{"compound": "tetragonal NpLi2F8", "space_group": "I4/mmm", "method": "hybrid DFT (HSE06)", "theoretical band gap [eV]": 3.15}
{"compound": "monoclinic TiCr2Hg2S6", "space_group": "C2/m", "method": "hybrid DFT (HSE06)", "theoretical band gap [eV]": 0.00}
{"compound": "LaMnSi2", "space_group": "P21/m", "method": "DFT (r2SCAN)", "theoretical band gap [eV]": 0.00}
{"compound": "monoclinic VTiCsBr6", "space_group": "C2", "method": "hybrid DFT (HSE06)", "theoretical band gap [eV]": 2.30}
{"compound": "orthorhombic SnSrO2", "space_group": "Pmmn", "method": "hybrid DFT (HSE06)", "theoretical band gap [eV]": 1.79}
{"compound": "trigonal Sc3SBr4Cl3", "space_group": "P3m1", "method": "hybrid DFT (HSE06)", "theoretical band gap [eV]": 3.84}
{"compound": "orthorhombic Zn2AgLiF8", "space_group": "Cmmm", "method": "hybrid DFT (HSE06)", "theoretical band gap [eV]": 1.64}
{"compound": "Cs3KZn2F9", "space_group": "P-3m1", "method": "DFT (r2SCAN)", "theoretical band gap [eV]": 0.00}
{"compound": "tetragonal Ni2YGe2", "space_group": "I4/mmm", "method": "DFT (r2SCAN)", "theoretical band gap [eV]": 0.00}
{"compound": "monoclinic Np2ThTl3Te6", "space_group": "C2/m", "method": "hybrid DFT (HSE06)", "theoretical band gap [eV]": 0.00}
{"compound": "monoclinic Pt8PdCo2", "space_group": "C2/m", "method": "DFT (r2SCAN)", "theoretical band gap [eV]": 0.00}
{"compound": "orthorhombic TiCs2TeS2", "space_group": "Cmcm", "method": "r2SCAN+rVV10", "theoretical band gap [eV]": 1.25}
{"compound": "AgSe", "space_group": "Cmcm", "method": "hybrid DFT (HSE06)", "theoretical band gap [eV]": 0.00}
{"compound": "MgAl2Se4", "space_group": "I-4", "method": "hybrid DFT (HSE06)", "theoretical band gap [eV]": 3.78}
{"compound": "tetragonal InSb", "space_group": "P4_2/mnm", "method": "hybrid DFT (HSE06)", "theoretical band gap [eV]": 0.41, "observed": "InSb (sphalerite, F-43m): band gap = 0.17 eV (300 K, direct)"}
{"compound": "rhombohedral CuV3P6O24", "space_group": "R3", "method": "hybrid DFT (HSE06)", "theoretical band gap [eV]": 2.53}
{"compound": "monoclinic Sn3AlPt2Ca2", "space_group": "Cm", "method": "DFT (r2SCAN)", "theoretical band gap [eV]": 0.00}
{"compound": "monoclinic NpRb2O2Cl4", "space_group": "C2/m", "method": "r2SCAN+U", "theoretical band gap [eV]": 2.09}
{"compound": "orthorhombic InTbSr2S5", "space_group": "Cmc2_1", "method": "hybrid DFT (HSE06)", "remark": "4f levels left out", "theoretical band gap [eV]": 2.80}
{"compound": "monoclinic TcKCl3", "space_group": "C2/c", "method": "hybrid DFT (HSE06)", "theoretical band gap [eV]": 3.28}
{"compound": "monoclinic SrFe2S4O12", "space_group": "P2/m", "method": "r2SCAN+U", "theoretical band gap [eV]": 1.97}
{"compound": "trigonal Ta3SBr6Cl", "space_group": "P3m1", "method": "hybrid DFT (HSE06)", "theoretical band gap [eV]": 1.59}
{"compound": "La3IrSn", "space_group": "Pnma", "method": "DFT (r2SCAN)", "theoretical band gap [eV]": 0.00}
{"compound": "tetragonal CoBiSr2O6", "space_group": "I4/m", "method": "hybrid DFT (HSE06)", "theoretical band gap [eV]": 2.01}